Computed values

crystal  space group  theory  CBM energy minus n-type Fermi-level pinning energy [eV]  p-type Fermi level limit above Ev [eV]
MgBe2S3  Cc, No. 9  the study of doping limits (r2SCAN, against HSE06's band edges)  0.22  0.07